[HSE06 on r2SCAN geometries] non-crystalline InGaZnO4, O atom (neighbours Ga at 1.86 Å (which has 5 O), Ga at 1.88 Å (4 O), In at 2.31 Å (4 O), In at 2.42 Å (6 O); 3.77 Å from the defect) at an O vacancy (charge 0; the missing O was bonded to 3 In and 1 Zn; nearest metals In at 1.7 Å, Zn at 1.7 Å, In at 2.3 Å, In at 2.6 Å and Ga at 3.6 Å) (remark: such values missed their lab check; a learned potential made the glass): quadrupole coupling C_Q of ¹⁷O = -1.60 MHz, field-gradient asymmetry η = 0.74